DFT results

ωB97M-V//r²SCAN+rVV10 run on clean α-Al2O3(0001), reaction Al* + TiF4(g) → [1 Ti in Al's place, with 1 F adsorbed]* + AlF3(g) at a top Al atom (originally bonded to 3 O), 1.37 nm² slab cell (remark: not checked against measurements) finished: energy of reaction for the conversion = -0.61 eV
RPBE//r²SCAN+rVV10 run on clean monoclinic HfO2(-111) surface, reaction Hf* + 2 Zn(CH3)2(g) → [2 Zn in Hf's place]* + Hf(CH3)4(g) at a top Hf atom (originally bonded to 6 O), 1.31 nm² slab cell (remark: not checked against measurements) finished: energy of reaction for the conversion = 5.39 eV